| Formula | Space group | Functional | Result | observed |
|---|---|---|---|---|
| TbSiBO₅ | No. 14 | r2SCAN | electronic permittivity 3.17; lowest optical vibration 95 cm⁻¹; highest vibration at Γ, with the longitudinal shift 1264 cm⁻¹; width of negative permittivity between 770 and 1250 cm⁻¹ 1 cm⁻¹ | - |
| KNO₃ | No. 182 | r2SCAN | electronic permittivity 1.96; lowest optical vibration at Γ -60 cm⁻¹; highest vibration at Γ, with the longitudinal shift 1475 cm⁻¹ | - |
| ScNb3WSe8 | P63/mmc | r2SCAN | electronic permittivity 14.56; lowest optical vibration 39 cm⁻¹; highest vibration at Γ, with the longitudinal shift 333 cm⁻¹; largest principal refractive index 4.13; mean Born charge of W -1.35 e | - |
| HgCd(SeCN)4 | I-4 | r2SCAN | electronic permittivity 3.58; lowest optical vibration at Γ 35 cm⁻¹; highest vibration at Γ, with the longitudinal shift 2197 cm⁻¹ | - |
| CsV3O6(TeO3)2 | P63 | r2SCAN | electronic permittivity 4.58; lowest optical vibration 51 cm⁻¹; highest vibration at Γ, with the longitudinal shift 965 cm⁻¹; largest principal refractive index 2.20; largest principal Born charge of V 7.57 e | - |
| Au₄P₂S₆ | No. 12 | r2SCAN | electronic permittivity 6.91 | - |
| Tl₂BeSiTe₄ | No. 121 | r2SCAN | electronic permittivity 10.97 | - |
| ScNiAs | No. 216 | r2SCAN | electronic permittivity 15.91 | - |
| BiPO₄ | No. 141 | r2SCAN | electronic permittivity 3.93; lowest optical vibration at Γ 78 cm⁻¹; highest vibration at Γ, with the longitudinal shift 1148 cm⁻¹ | - |
| K₃LiTi₂O₆ | No. 12 | HSE06 | electronic permittivity 3.79; lowest optical vibration at Γ -61 cm⁻¹; highest vibration at Γ, with the longitudinal shift 696 cm⁻¹ | - |
| RbTlWO4 | C2 | r2SCAN | electronic permittivity 3.15; lowest optical vibration at Γ 27 cm⁻¹; highest vibration at Γ, with the longitudinal shift 943 cm⁻¹ | - |
| K2Na(SCN)3 | R3c | r2SCAN | electronic permittivity 2.49; lowest optical vibration at Γ 17 cm⁻¹; highest vibration at Γ, with the longitudinal shift 2144 cm⁻¹; mean frequency of the polar vibrations 34 cm⁻¹ | - |
| RbAu(IO₃)₄ | No. 1 | r2SCAN | electronic permittivity 3.85; lowest optical vibration at Γ 48 cm⁻¹; highest vibration at Γ, with the longitudinal shift 834 cm⁻¹ | - |
| TiO₂ | No. 59 | r2SCAN | electronic permittivity 5.52 | TiO2 (rutile, P42/mnm): electronic permittivity = 7.3 (square of refractive index) |
| tetragonal LaOCl | - | r2SCAN | electronic permittivity 4.06 | - |
| BaB₃O₅(OH) | No. 4 | r2SCAN | electronic permittivity 2.67; lowest optical vibration at Γ 62 cm⁻¹; highest vibration at Γ, with the longitudinal shift 2968 cm⁻¹ | - |